| compound | system | functional | remark | result |
|---|---|---|---|---|
| α-cristobalite SiO2(101) slab bearing 4.9 single silanols (≡Si-OH) per square nanometer of surface | band of the C-H stretch of CH bonded to two C and Ru (5 modes per cell) at the reacting site after the step O-H* + RuCpEt(CO)2 → O-Ru(C5H5)(CO)2* + C2H6, computational cell 1.6 nm² in area | PBEsol | not checked against measurements; the product may have lower forms | infrared intensity I_⊥ (per cell, field perpendicular to the surface plane) 10 km/mol |
| otherwise H-covered Si(110) | band of the bend of SiH bonded to three Si (4 modes per cell) at the reacting site after the step SnH4(g) → SnH3* + H* (at two bonded surface atoms (bare Si and bare Si)), 1.3 nm² cell | PBEsol | not checked against measurements; the product may have lower forms; rough, from few k-points | integrated IR absorption intensity per cell, summed over both in-plane polarisations 1000 km/mol |
| β-Si3N4(0001) with 6.0 NH2 and 6.0 NH per nm² | band of the antisymmetric N-H stretch of NH2 bonded to Hf (2 modes per cell) at the reacting site after the step N-Hf(NH2)(NMe2)2* + NH3 → N-Hf(NH2)2(NMe2)* + HNMe2 (earlier: Hf(NMe2)4 binds at N-H and loses NMe2 as HNMe2, then NH3 replaces the grafted group's NMe2 with NH2, releasing HNMe2), 1.5 nm² cell | rev-vdW-DF2 | not checked against measurements; the product may have lower forms | infrared intensity I_⊥ (per cell, field perpendicular to the surface plane) 0.4 km/mol |
| clean (0001) surface of ruthenium | band of the antisymmetric C-H stretch of CH3 bonded to N (the highest in wavenumber of 3 such; 2 modes per cell) at the reacting site after the step Ta(NMe2)5 → Ta(NMe2)4* + NMe2*, computational cell 1.0 nm² in area | PBEsol | not checked against measurements; another conformer than in r2SCAN+rVV10; the product may have lower forms | infrared intensity I_⊥ (per cell, field perpendicular to the surface plane) 0.6 km/mol |
| amorphous InGaZnO4 surface model (OH coverage = 6.9 nm⁻²) | band of the bend of OH bonded to Ga and In (mixed with the antisymmetric deformation of SiH3 bonded to O; the higher in wavenumber of 2 such; 2 modes per cell) at the reacting site before the step O-H* + O-SiH3* → (O)2SiH2* + H2 (earlier: SiH3(NiPr2) binds at O-H and loses NiPr2 as HNiPr2), computational cell 1.2 nm² in area | PBEsol | not checked against measurements; one small patch, and a learned potential made the glass; rough, from few k-points | integrated IR absorption intensity per cell, summed over both in-plane polarisations 540 km/mol |
| hydroxylated α-Al2O3(0001) slab bearing 15.3 bridging OH per square nanometer of surface | band of the bend of OH bonded to two Al (the 2nd highest in wavenumber of 4 such; 2 modes per cell) at the reacting site before the step Ru(chd)(CO)3 → Ru(chd)(CO)2* + CO (chd = 1,3-cyclohexadiene), computational cell 1.4 nm² in area | rev-vdW-DF2 | not checked against measurements | infrared intensity I_⊥ (per cell, field perpendicular to the surface plane) 8.0 km/mol |